First-principles data

When tetragonal VGaAl [No. 139] is calculated with r2SCAN meta-GGA, the V-site V$_{zz}$ is 1.79 ×10²¹ V/m², the asymmetry parameter η of the V EFG tensor is 0.30, the V quadrupolar coupling constant C$_Q$ (absolute value) is 2.25 MHz, the highest-frequency V NQR line is 0.478 MHz, the Ga-site V$_{zz}$ is -5.32 ×10²¹ V/m² and the asymmetry parameter η of the Ga EFG tensor is 0.00. When monoclinic FrRbSnO$_3$ [No. 15] is calculated with r2SCAN meta-GGA, the Sn-site V$_{zz}$ is 10.3 ×10²¹ V/m² and the asymmetry parameter η of the Sn EFG tensor is 0.95. We ran r2SCAN meta-GGA on Y2TiSi2 [P4/mbm] and found that its Y-site V$_{zz}$ is -0.50 ×10²¹ V/m², its asymmetry parameter η of the Y EFG tensor is 0.71, its Ti-site V$_{zz}$ is 2.44 ×10²¹ V/m², its asymmetry parameter η of the Ti EFG tensor is 0.00, its Ti quadrupolar coupling constant C$_Q$ (absolute value) is 14.6 MHz and its highest-frequency Ti NQR line is 3.12 MHz. When Zr3ZnC [Cmmm] is calculated with r2SCAN meta-GGA, the C-site V$_{zz}$ is 0.18 ×10²¹ V/m² and the asymmetry parameter η of the C EFG tensor is 0.76.